Relaxed structures from a DFT study of a neutral Ge atom on Ga's site in clean GaAs(111)B-2×2

They can include metastable forms and reference structures, such as a clean host or a free molecule. Learned potentials proposed many of the starting structures, and made any amorphous part.

A slab (As72Ga59GeH18), relaxed in r2SCAN+rVV10 with the first 45 atoms held:
150
Lattice="13.834 0 0 6.917 11.9806 0 0 0 32.5" pbc="T T F"
H 12.394 0.087 6
H 0.795 1.204 6
H 7.562 2.704 6
H 5.477 4.08 6
H 7.712 5.197 6
H 14.479 6.697 6
H 12.394 8.073 6
H 14.628 9.191 6
H 7.562 10.691 6
As 0 0 6.51
As 6.917 3.994 6.51
As 13.834 7.987 6.51
H 6.917 0 7.4
H 3.458 1.997 7.4
H 10.375 1.997 7.4
H 13.834 3.994 7.4
H 3.459 5.99 7.4
H 10.376 5.99 7.4
H 6.917 7.987 7.4
H 10.376 9.984 7.4
H 17.293 9.984 7.4
Ga 0 0 8.97
Ga 6.917 0 8.97
Ga 3.458 1.997 8.97
Ga 10.375 1.997 8.97
Ga 6.917 3.994 8.97
Ga 13.834 3.994 8.97
Ga 3.459 5.99 8.97
Ga 10.376 5.99 8.97
Ga 6.917 7.987 8.97
Ga 13.834 7.987 8.97
Ga 10.376 9.984 8.97
Ga 17.293 9.984 8.97
As 2.306 0 9.785
As 9.223 0 9.785
As 5.764 1.997 9.785
As 12.681 1.997 9.785
As 2.306 3.994 9.785
As 9.223 3.994 9.785
As 5.764 5.99 9.785
As 12.681 5.99 9.785
As 9.223 7.987 9.785
As 16.14 7.987 9.785
As 5.764 9.984 9.785
As 12.681 9.984 9.785
Ga 5.787 1.987 12.23
Ga 12.687 1.983 12.228
Ga 9.199 3.994 12.24
Ga 16.1 3.995 12.208
Ga 5.788 6.001 12.231
Ga 12.686 6.006 12.228
Ga 9.215 7.994 12.205
Ga 16.108 7.992 12.241
Ga 5.778 10.005 12.228
Ga 12.697 9.964 12.228
Ga 9.191 11.977 12.241
Ga 16.132 11.976 12.205
As 11.517 0.001 13.021
As 4.602 3.993 12.995
As 11.528 3.994 13.02
As 11.517 7.987 13.021
As 18.442 7.995 13.017
As 11.525 11.973 13.016
As 8.073 1.986 13.068
As 14.98 2.002 13.071
As 8.073 6.002 13.07
As 14.979 5.987 13.07
As 8.066 9.974 13.074
As 14.985 9.995 13.075
Ga 11.52 0.005 15.448
Ge 4.601 3.997 15.448
Ga 11.52 7.986 15.447
Ga 8.063 1.967 15.514
Ga 14.957 2.014 15.518
Ga 11.518 3.995 15.487
Ga 8.061 6.024 15.515
Ga 14.955 5.982 15.517
Ga 18.454 8.012 15.48
Ga 8.063 9.985 15.525
Ga 14.979 9.989 15.526
Ga 11.541 11.96 15.479
As 13.803 0.005 16.303
As 3.464 1.995 16.301
As 10.378 1.985 16.294
As 6.9 3.993 16.309
As 10.379 6.009 16.293
As 17.291 6.001 16.3
As 13.802 7.99 16.304
As 10.383 9.967 16.297
As 17.299 10.009 16.298
As 13.812 3.998 16.379
As 6.902 7.998 16.378
As 13.821 11.976 16.38
Ga 13.763 0.009 18.747
Ga 10.389 1.952 18.741
Ga 10.389 6.047 18.74
Ga 13.762 7.99 18.748
Ga 10.396 9.941 18.742
Ga 17.313 10.04 18.743
Ga 3.48 2.058 18.767
Ga 6.832 3.999 18.775
Ga 3.477 5.943 18.766
Ga 13.811 3.998 18.855
Ga 6.905 7.998 18.855
Ga 13.822 11.979 18.857
As 2.295 0.008 19.338
As 9.204 4 19.336
As 16.127 7.994 19.338
As 9.223 0.005 19.663
As 5.747 2.005 19.678
As 12.657 1.991 19.667
As 16.131 4 19.668
As 5.745 5.992 19.676
As 12.658 6.006 19.666
As 9.224 7.995 19.66
As 12.661 9.975 19.669
As 19.58 10.003 19.666
Ga 2.292 0.011 21.716
Ga 9.199 3.999 21.714
Ga 16.125 7.99 21.715
Ga 9.385 0.006 22.156
Ga 12.575 1.848 22.158
Ga 5.66 2.158 22.174
Ga 2.466 4 22.165
Ga 5.66 5.843 22.171
Ga 12.573 6.153 22.157
Ga 9.385 7.994 22.154
Ga 12.578 9.833 22.161
Ga 19.495 10.15 22.158
As 4.509 0.004 22.727
As 1.18 1.928 22.725
As 8.099 2.077 22.731
As 11.422 4 22.716
As 8.099 5.923 22.726
As 15.013 6.072 22.726
As 18.343 7.996 22.724
As 15.017 9.913 22.72
As 8.1 10.067 22.72
As 11.511 0.007 23.32
As 4.592 4.001 23.326
As 11.51 7.993 23.319
As 10.642 4.005 25.047
As 3.717 0.006 25.055
As 1.572 1.244 25.056
As 8.496 2.769 25.06
As 8.499 5.244 25.057
As 15.408 6.759 25.054
As 17.555 7.997 25.051
As 15.41 9.234 25.052
As 8.489 10.75 25.052
